First-principles data

crystal  symmetry  case  functional  remark  result
Ba₂O₈Ti₃Y  No. 123  neutral titanium monovacancy (5-fold site), simulation box of 28 atoms  PBEsol  -  DOS within ~0.4 eV of EF 0.273 states/eV per atom
1T-PtSSe  -  neutral antisite sulfur on the selenium sublattice, simulation box of 27 atoms  PBE+D3(BJ)  doubtful  DOS within ~0.4 eV of EF 0.192 states/eV per atom
Ca2MgNi3H9  P-3m1  -  PBEsol  -  DOS within ~0.4 eV of EF 0.146 states/eV per atom; CaNiH₃–MgNiH₃ mixing energy (R-3m endmembers as reference) 0.232 meV per atom
Ti6TaVC4  Cm  W substituting for Ti (site 4 of 4), 1 in 12  r2SCAN  -  DOS within ~0.4 eV of EF 0.642 states/eV per atom
hexagonal Laves phase Cr₂Nb  -  -  r2SCAN  -  DOS within ~0.4 eV of EF 0.950 states/eV per atom
Hf2Ta3NbN6  P-6m2  neutral Nb-on-Hf antisite, 48-atom cell  PBEsol  -  DOS within ~0.4 eV of EF 0.270 states/eV per atom
HfSeTe  No. 156  chlorine incorporated on the selenium sublattice, 1 in every 9 substituted  LDA  -  DOS within ~0.4 eV of EF 0.253 states/eV per atom
C₄Ge₂HfSi₅  No. 25  nitrogen incorporated on the carbon sublattice (site 1 of 4), with 12.5% nitrogen  PBE  doubtful: the cells may differ in a second way, such as a distortion that only some of them made, so their differences needn't come from the stated change  DOS within ~0.4 eV of EF 0.225 states/eV per atom
aluminium (Al)  No. 225  indium substitutional, with 12.5% indium  PBEsol  -  DOS within ~0.4 eV of EF 0.412 states/eV per atom
N₃TiZr₂  No. 164  manganese incorporated on the titanium sublattice, 1 in every 4 substituted  PBE  -  DOS within ~0.4 eV of EF 0.374 states/eV per atom; spin polarisation near the Fermi level 8.15 %; total magnetic moment per cell 3.914 μ_B; maximum local spin moment 3.884 μ_B
SSe₃TaW  No. 156  niobium incorporated on the tungsten sublattice, with 25% niobium  PBE  -  DOS within ~0.4 eV of EF 0.470 states/eV per atom
NbO₄Ti  No. 113  -  PBE  doubtful  DOS within ~0.4 eV of EF 0.517 states/eV per atom; spin polarisation near the Fermi level 26.48 %